DFT results

At the PBEsol on HSE06 geometries level, the complex formed by a germanium substitutional on yttrium and a vacant yttrium site in cubic yttrium oxide (space group Ia3̄) (charge -1, spin 1/2, on the Y site with 6 O at a mean 2.28 Å and the Y site with 6 O at a mean 2.28 Å, about C1 symmetry, nucleus: O with 1 Ge at 1.81 Å and 3 Y at 2.42 to 2.50 Å, 2.89 Å from the atom with the most spin) (remark: this charge is never the stable one) shows an isotropic ¹⁷O hyperfine coupling a of -0.65 MHz, an axial ¹⁷O hyperfine coupling b (A∥ = a + 2b) of -4.65 MHz, a quadrupole coupling eQVzz/h of ¹⁷O of -4.86 MHz and a net spin on the atom (in its Voronoi cell) of 0.026 electrons.

At the r²SCAN+rVV10 level, Sn-doped polar orthorhombic ZrO₂ (Pca2₁) with Sn on 6.25% of cation sites ((001) film, -2% epitaxial strain, one Zr₃₀Sn₂O₆₄ SQS supercell) shows a density of 6.291 g/cm³ and an effective polar phonon frequency of 324 cm-1.

At the r²SCAN ΔSCF level, Al on Hf's site next to W on Hf's site in HfZrO4 (space group Pc) (polar orthorhombic phase, Hf and Zr in alternate (001) planes, charge +1, atom: O with 1 Al at 2.05 Å, 2 Zr at 2.17 to 2.43 Å and 1 W at 2.19 Å, 2.1 Å from the defect) (remark: such values missed their lab check) shows a core-level O 1s binding-energy shift (relative to the same site in the perfect crystal) of -0.03 eV, a core-level O 1s binding-energy shift (relative to the mean over O's sites in the perfect crystal) of 0.19 eV, an initial-state part of the O 1s shift (relative to the same site in the perfect crystal) of 0.19 eV and a final-state (screening) part of the O 1s shift (relative to the same site in the perfect crystal) of -0.22 eV.

At the rev-vdW-DF2 level, the reaction cyclo[C(CHC)CCCHCH]* → cyclo[CCCCHCH]* + CHC* on Ru(10-15) precovered with 8.9 O per nm² (cell cross-section 1.35 nm^2) (remark: this method missed its lab check on clean surfaces' barriers; the layer rearranges into a higher form than its reference, and a lower one may exist; the search may have missed a lower arrangement of the layer) shows an activation barrier from the adsorbed reactant of 1.50 eV, a reverse activation barrier from the separately adsorbed products of 0.65 eV and an energy of the transition state less that on the clean surface, both relative to the gas of 2.18 eV.

At the DFT-r2SCAN level, B_W in a-W₆₄B₂₀N₁₆ (arithmetic mean over sites) (remark: not checked against measurements; a learned potential made the glass) shows a substitution energy (against bulk B and bulk W) of 1.18 eV.

According to r²SCAN+rVV10, a bilayer of ZrSSe (S-Zr-Se from the bottom) on SnS2 in AbC BcA stacking (sites lettered from the bottom, anions in capitals, strained to a common lattice) (remark: not checked against measurements) has a calculated band gap of 0.79 eV.

At the ωB97M-V/SMD//B3LYP-D4 level, the third transition state in the aqueous cleavage of the Si-O bond of Si(OSiH3)(OH)2-OH (a cluster model of SiO2) by F⁻ with NH4⁺ (3 further explicit waters, etchant at 1 mol/L, its parts already together, associative path; at this point: Si-O breaks and H transfer) shows a Si-O Wiberg bond order (bond to the leaving group) of 0.25, an intrinsic atomic orbital charge on the central Si of 1.93 e and an intrinsic atomic orbital charge on the leaving O of -0.74 e.

At the r²SCAN ΔSCF on r²SCAN+rVV10 geometries level, an Al atom (in C4H10Al; bonded to 2 C, and to 2 N of the surface) of reacted AlEt3 (split into C4H10Al (on Al and N) and C2H5 (on Al)) on bare AlN(10-10) (coverage 1.08 per nm²) (remark: its lab check passed, but had no case like this; its calibration, in a metal, may not carry over; other products may be lower) shows a core-level Al 2p3/2 binding energy (from the vacuum level of the adsorbate-free surface, calibrated to one measured line) of 78.47 eV.

According to ωB97M-V/C-PCM//B3LYP-D4, the aqueous cleavage of the Hf-N bond of Hf(OH)3-NHHf(OH)3 (a cluster model of the oxidised surface of a nitride of Hf) by H2O2 (keeping its O-O bond) (3 further explicit waters, etchant at 1 mol/L, a path on which the metal first binds the new group) (remark: this method missed its lab check; includes the metal's uptake of water; the metal may hold too few waters; forms with a further bridge, which can be much lower, were left out) has a Gibbs energy of the first transition state relative to the separated reactants (Hf-O forms, 25 °C) of -171.8 kJ/mol, a Gibbs energy of the second intermediate relative to the separated reactants (with the bond whole and a new group other than water on the metal, 25 °C) of -232.8 kJ/mol, a Gibbs energy of the third intermediate relative to the separated reactants (with the bond whole and a new group other than water on the metal, 25 °C) of -224.6 kJ/mol and a Gibbs energy of the fourth transition state relative to the separated reactants (Hf-N breaks, 25 °C) of -153.5 kJ/mol.

According to DFT-HSE06, interstitial iron in gallium arsenide (GaAs) (charge +2, spin 2, about C3v symmetry, nucleus: Ga with 4 As at 2.43 to 2.55 Å, 5.02 Å from the atom with the most spin, mean of 3 alike) (remark: the isotropic part lacks core polarization) has a principal ⁶⁹Ga hyperfine value (smallest in size) of 1.59 MHz, a principal ⁶⁹Ga hyperfine value (middle in size) of 1.69 MHz and a principal ⁶⁹Ga hyperfine value (largest in size) of 6.74 MHz.

According to RPBE, Co substituting for Mo at the (211) twin boundary in C11b MoSi₂ (area per solute atom of 0.85 nm²) (remark: not checked against measurements) has a segregation energy from a substitutional site in bulk MoSi2 (negative if bound) (most stable site) of -0.88 eV.

According to r²SCAN+rVV10//rev-vdW-DF2, the reaction ZrCpCl3(g) + 7 SiH3Cl(g) → ZrSi2(s) + CpH(g) + 5 SiCl2(g) + 10 H2(g) (remark: this method missed its lab check, putting depositions too far uphill) has an electronic reaction energy of 9.54 eV, a reaction free energy with each gas at 1 bar (200 °C) of 4.35 eV, a reaction free energy with each gas at 1 bar (300 °C) of 3.39 eV and a reaction free energy with each gas at 1 bar (400 °C) of 2.41 eV.

According to DD-PBE0 on r²SCAN geometries, one Mg atom inserted into an a-C:H network containing 36% hydrogen (averaged over the lowest-energy site in each cell) (remark: not checked against measurements; the glass is a bond-switching model; charge or spin leaves the guest in some cells) has a transition level above valence band (+2/+1) of 0.44 eV and a transition level above valence band (+1/0) of 1.51 eV.

According to DD-r²SCAN, Sc on Mg's site next to Sc on Mg's site in MgO (space group Fm-3m) (in its lowest form at each charge) (remark: the supercell may bias an open shell's anisotropy; not checked against measurements) has a slope of the formation energy with tensile biaxial strain in the (001) plane (charge +1, Fermi level at the valence band top, minimum over orientations) of -169 meV/%, a slope of the formation energy with tensile biaxial strain in the (001) plane (charge +1, Fermi level at the valence band top, maximum over orientations) of -152 meV/%, a slope of the formation energy with tensile strain under uniaxial stress along [110] (charge +1, Fermi level at the valence band top, minimum over orientations) of -110 meV/% and a slope of the formation energy with tensile strain under uniaxial stress along [110] (charge +1, Fermi level at the valence band top, maximum over orientations) of -49 meV/%.

According to DFT-r2SCAN, an Y atom dissolved interstitially in amorphous Ru₄₆W₂₈N₂₆ (relaxed from the largest voids, site-averaged) (remark: this method missed its lab check; a learned potential made the glass; the glass settled further at some sites; an estimate, as the glass settled further at some sites; single hops understate the barrier to diffusion) has a solution energy at the easiest hop's saddle (against bulk Y) of -0.41 eV.

At the DD-PBE0 on HSE06 geometries level, the complex formed by an arsenic substitutional on nitrogen and a cadmium substitutional on gallium in gallium nitride (GaN) (charge 0, spin 1/2, about Cs symmetry, nucleus: Cd with 3 N at 2.12 to 2.13 Å and 1 As at 2.47 Å, part of the defect, 2.47 Å from the atom with the most spin) (remark: the isotropic part lacks core polarization) shows an isotropic ¹¹¹Cd hyperfine coupling a of 241 MHz and an axial ¹¹¹Cd hyperfine coupling b (A∥ = a + 2b) of -74.9 MHz.

At the DFT-r2SCAN level, polar orthorhombic (Pca21) HfO₂ with Al on 6.25% of the cation sites and Nb on 6.25% of the cation sites (εxx = εyy = +2% referred to the polar phase's (001) plane, this phase's own lowest-energy orientation, one SQS realization, Hf₂₈Al₂Nb₂O₆₄) (remark: not checked against measurements) shows a shortest edge of the pseudocubic cell of 4.952 Å, a middle edge of the pseudocubic cell of 5.091 Å and a longest edge of the pseudocubic cell of 5.362 Å.

At the HSE06 ΔSCF on r²SCAN geometries level, a Zn atom (with a share of the trapped electrons; neighbours O at 1.92, 2.06 and 2.15 Å; nearest metal Zn at 2.45 Å; 2.76 Å from the defect) at interstitial H (charge -1; as a hydroxyl; nearest metals Zn at 2.5 Å, Zn at 2.6 Å, Zn at 2.7 Å, Zn at 2.8 Å and Zn at 2.9 Å) in amorphous gallium-zinc oxide (1:5 Ga:Zn) (remark: not checked against measurements; a learned potential made the glass; metals trap two of the electrons, and in HSE06 such forms are almost never as stable as charge +1; includes a lasting rearrangement of the glass; without the cell's charged background, about 0.2 eV higher per unit of positive charge) shows a core-level Zn 2p binding-energy shift (relative to its element's mean in the defect-free film) of 0.15 eV.

At the transition-state theory on RPBE with r²SCAN+rVV10's prefactor level, a single Ge adatom on Rh(100) (remark: the same calculation in r2SCAN+rVV10 missed its lab check on barriers) shows a rate per path of hopping in the easiest direction (25 °C) of 0.023 s⁻¹, a rate per path of hopping in the easiest direction (100 °C) of 17 s⁻¹, a rate per path of hopping in the easiest direction (250 °C) of 33000 s⁻¹ and a rate per path of hopping in the easiest direction (400 °C) of 2.1e+06 s⁻¹.

At the HSE06 on r²SCAN geometries level, an In atom (bonded to 6 O; 3.93 Å from the defect) at an O vacancy holding one H (charge -1; as H on metal; the missing O was bonded to 2 Ga and 1 Zn; nearest metals Ga at 1.5 Å, Ga at 1.5 Å, Zn at 2.1 Å, Zn at 3.5 Å and Zn at 3.6 Å) in amorphous In-Ga-Zn oxide (In:Ga:Zn = 1:4:1) (remark: such values missed their lab check, which had only other elements; a learned potential made the glass; metals trap two of the electrons, and in HSE06 such forms are almost never as stable as charge +1; the sign means little, as η is near 1) shows a quadrupole coupling C_Q of ¹¹⁵In of -203 MHz.

At the r²SCAN+rVV10 level, an N atom (in C4H10N; bonded to 2 C, and to Hf of the surface) of the adsorbed product of the step SiH2(NEt2)2 → SiH2(NEt2)* + NEt2* on clean m-HfO₂(1̄11) (surface coverage 0.76 nm⁻²) (remark: the product may have lower forms) shows a bond length N-C of 1.46 Å, a bond length N-Hf (to the surface) of 2.07 Å and a height above the adsorbate-free surface's top heavy atom of 1.3 Å.

According to PBE0-D3(BJ)//ωB97X-D3(BJ), gaseous Cr(CO)4(SMe2) (name: tetracarbonyl(dimethyl sulfide)chromium) (remark: not checked against measurements) has a vertical electron affinity of 1.19 eV, an adiabatic electron affinity of 1.42 eV and an anion vertical detachment energy of 1.75 eV.

At the BEEF-vdW on rev-vdW-DF2 geometries level, an ordered monolayer of the phosphonic acid C12H27O3P (R-PO(OH)2 → RPO3H* + ½ H2, R = dodecyl) on bare (111)-oriented nickel surface (remark: not checked against measurements; a small difference, which magnifies errors) shows a reaction energy per added molecule (on going from 3.21 to 3.85 per nm², negative if favourable) of -0.9 eV and a reaction energy per added molecule (on going from 3.85 to 4.81 per nm², negative if favourable) of -2.8 eV.

According to HSE06 ΔSCF on r²SCAN+rVV10 geometries, a surface C atom (bonded to 3 Si, and to C of the adsorbate; 0.1 Å above the adsorbate-free surface's top heavy atom) beside intact adsorbed pyridine on bare 4H-polytype SiC(112̄0) (surface coverage 0.93 nm⁻²) has a core-level C 1s binding energy (from the vacuum level of the adsorbate-free surface, calibrated to one measured line) of 289.24 eV and a core-level C 1s binding-energy shift (relative to the substrate's own line) of 1.34 eV.